Calculated properties

formula & symmetry & system & method & result \\
\hline
WS2 & - & sheet, +1.6% uniaxial strain in its plane, at right angles to a shortest lattice vector & Stillinger-Weber (force field) & energy relative to the unstrained cell 2.744 meV/atom; uniaxial stress, positive in tension 1.926 N/m \\
Sr2TiNbO6 & P4/mmm, #123 & ε_biax = -1.2% in the (110) plane & WC & volume 12.3 Å³/atom \\
MnPtNi6 & Fm-3m & +2.25% uniaxial strain along [001] & PBEsol & density 10.98 g/cm³; mean distance to the nearest neighbour 2.499 Å; shortest distance from Ni to its first shell of neighbours 2.499 Å; longest distance from Ni to its first shell of neighbours 2.538 Å; mean transverse strain -0.788 % \\
CoCu & P3m1, #156 & +1% biaxial strain in (0001), no Poisson relaxation & PBE & mean distance to the nearest neighbour 2.510 Å; shortest distance from Cu to its first shell of neighbours 2.535 Å; longest distance from Cu to its first shell of neighbours 2.601 Å \\